- BaPd2PAs (P4mm), [001]–[100] shear strain: +4.5%: PBEsol mean nearest-neighbour (NN) spacing 2.613 Å, minimum first-shell coordination distance d_min of Ba 3.317 Å, distance from barium to the furthest atom in its first coordination sphere 3.700 Å
- ordered In0.75Ga0.25N (Cm): LDA average volume per atom 14.0 A^3/atom
- PbSi7C8 (P3m1): GFN1-xTB (tight binding) electron effective mass m* 0.60 m_e
- SnSi2 (I4/mmm), -1.5% (110) biaxial strain: AM05 density of states N(E) averaged over approximately E_F ± 0.2 eV 0.454 states/eV per atom, average electron speed at the Fermi level 12.89 10⁵ m/s
- ordered MoTe0.5S1.5 (Cm), +3% [001] uniaxial strain: LDA directionally averaged hole effective mass (harmonic mean) 0.798 m_e
- In3AlO6 (Cm): MACE-MPA-0 (machine-learned potential) average volume per atom 12.5 A^3/atom
- In2O2ClBr (Pmm2): SevenNet-0+D3(BJ) (machine-learned potential) G_VRH 17.09 GPa, modulus of elasticity (Hill average) 42.31 GPa
- zirconium disulfide, ultrathin sheet, lattice parameters set to TaS2 values: PBEsol density of states N(E) averaged over approximately E_F ± 0.2 eV 0.202 states/eV per atom
- TaMoSeTe3, ultrathin sheet, uniaxial strain of +0.5% in the sheet plane, transverse to the shortest primitive vector: rev-vdW-DF2 density of states N(E) averaged over approximately E_F ± 0.2 eV 0.761 states/eV per atom, E_strain 0.208 meV per atom, uniaxial membrane stress (negative in compression) 0.376 N/m
- rhombohedral antimony (R-3m), +2% (0001) biaxial strain, out-of-plane dimension fixed: PBE E_strain 8.472 meV per atom, average in-plane stress (σ_xx + σ_yy)/2 (tensile > 0) 2.042 GPa
- ordered Ge0.625Si0.375 (Pm): PBEsol average volume per atom 21.6 A^3/atom
- tungsten ditelluride, ultrathin sheet, under an in-plane biaxial strain of +1.6%: PBE0@PBE ionization potential (IP) 5.28 eV
- Al3NAs2 (I-4m2): SevenNet-l3i5 (machine-learned potential) (remark: doubtful: it relaxed to a cell whose proportions differ from the given one's by over 8%) bulk elastic modulus 82 GPa
- ZrPI, ultrathin sheet, under an in-plane biaxial strain of +1%: PBE electron effective mass m* 0.61 m_e
- hydrogen selenide (P42nm): GW (G₀W₀@PBE) calculated energy gap 5.58 eV
- Fe3Pt2Ni5 (C2/m), +1.5% biaxial strain in the (001) plane: PBE a-axis length 8.657 Å, b-axis lattice constant 2.673 Å, lattice parameter c 10.94 Å, ρ 11.35 g/cc, mean nearest-neighbour (NN) spacing 2.525 Å, minimum first-shell coordination distance d_min of Fe 2.453 Å